HSE gives Mg2Ni3As (#166) (remark: doubtful: it includes the strain energy of another functional's geometry) a formation energy per atom of -0.4 eV/atom.

PET-OMat-S (machine-learned potential) predicts that Ta4Ru2CoCu (Amm2) has a formation energy per atom of -0.1 eV/atom.

SevenNet-l3i5 (machine-learned potential) predicts that HgHF (#129) has a formation energy per atom of -0.4 eV/atom.

PET-OMat-S (machine-learned potential) predicts that MnCoPt2Ni2 (#3) has a formation energy per atom of -0.1 eV/atom.

TM predicts that W2Co3Al (#123) has a formation energy per atom of -0.2 eV/atom.

mBEEF gives Mg2Pd6B (#225) a formation energy per atom of -0.7 eV/atom.

RPA@r2SCAN predicts that carbon dioxide (CO2) (#225) has a formation energy per atom of 2.4 eV/atom.

mBEEF predicts that ZrTiSi (P4/nmm) has a formation energy per atom of -0.4 eV/atom.

PET-OMat-S (machine-learned potential) gives HfZrTi2N4 (#160) a formation energy per atom of -1.8 eV/atom.

MACE-MPA-0 (machine-learned potential) gives V5CoGe2 (P-4m2) a formation energy per atom of -0.3 eV/atom.

MACE-MPA-0 (machine-learned potential) gives YGaO3 (#221) a formation energy per atom of -2.6 eV/atom.

GGA-PBEsol gives Zr2TiCN2 (#156) a formation energy per atom of -1.6 eV/atom.